With r2SCAN, we obtain for an oxygen vacancy in bixbyite indium sesquioxide (charge 0, atom: In with 5 O at 2.12 to 2.24 Å, 2.1 Å from the defect) (remark: this charge is never the stable one in HSE06; the vacancy's electrons may be shared out unevenly) a net Bader charge on In in the ground state of 1.52 e and a change in In Bader charge relative to the perfect crystal of -0.41 e.
Calculations on a surface In atom (bonded to 4 O, and to Cl of the adsorbate; 1.2 Å below the adsorbate-free surface's top heavy atom) beside intact adsorbed HfCl4 on bare amorphous InGaZnO4 (coverage 0.86 per nm²) with r2SCAN on r2SCAN+rVV10 geometries (remark: one small patch, and a learned potential made the glass) yield an In Bader charge (ground state) of 1.85 e and an In Bader charge (core-hole state, incl. hole charge) of 2.27 e.
With r2SCAN, we obtain for Mg on In's site in zinc-blende InP (space group F-43m) (charge -1, atom: In with 4 P at 2.53 to 2.57 Å, 4.1 Å from the defect) a net Bader charge on In in the ground state of 0.82 e and a change in In Bader charge relative to the perfect crystal of 0.00 e.